{"compound": "sapphire (aluminum(III) oxide)", "system": "Ba_Al defect", "method": "DD-RSH-CAM", "remark": "this charge state isn't settled", "nearest-neighbor Ba-O distance (charge state +3) [Å]": 2.17, "Δr(Ba) from the lattice site, q = +3 [Å]": 0.69}
{"compound": "MgZnO2", "space_group": "Pmc21", "system": "Ba on Zn's site, an ordered alloy", "method": "DD-RSH-CAM", "remark": "this charge state isn't settled", "nearest-neighbor Ba-O distance (charge state +2) [Å]": 2.35, "Δr(Ba) from the lattice site, q = +2 [Å]": 0.88}
{"compound": "Zn2SnO4", "space_group": "P4122", "system": "Ba on Zn's site, on the 4c site with 4 O neighbours at a mean 1.99 Å", "method": "DD-RSH-CAM", "nearest-neighbor Ba-O distance (charge state +2) [Å]": 2.34, "Δr(Ba) from the lattice site, q = +2 [Å]": 0.11, "nearest-neighbor Ba-O distance (charge state +1) [Å]": 2.32, "Δr(Ba) from the lattice site, q = +1 [Å]": 0.14, "nearest-neighbor Ba-O distance (charge state 0) [Å]": 2.33, "Δr(Ba) from the lattice site, q = 0 [Å]": 0.08}
{"compound": "HfZrO4", "space_group": "Cmmm", "system": "Ba on Hf's site", "method": "r2SCAN", "remark": "this charge state isn't settled", "nearest-neighbor Ba-O distance (charge state +2) [Å]": 2.39, "Δr(Ba) from the lattice site, q = +2 [Å]": 0.82, "nearest-neighbor Ba-O distance (charge state +1) [Å]": 2.42, "Δr(Ba) from the lattice site, q = +1 [Å]": 1.02, "nearest-neighbor Ba-O distance (charge state -1) [Å]": 2.39, "Δr(Ba) from the lattice site, q = -1 [Å]": 0.52}